{"compound": "interstitial H near the interface of Al2O3 on As-terminated GaAs(001)", "system": "2.4 Å into the GaAs from interface 2, the lower As-terminated (001) face of GaAs against Al2O3, bonded to 1 As at charge +1, bonded to 1 Ga at charge -1", "method": "HSE06", "remark": "one site in one model; a metastable level; its depth differs with its charge; this method missed its lab check", "0/-1 trap level above the GaAs valence band edge [eV]": 0.03, "distance below the GaAs CBM of the Fermi level at which charge states 0 and -1 have equal formation energy [eV]": 1.22, "E(0/-1) − E_V, with E_V of amorphous Al2O3 [eV]": 3.68, "E_CBM(a-Al2O3) − ε(0/-1) [eV]": 1.76}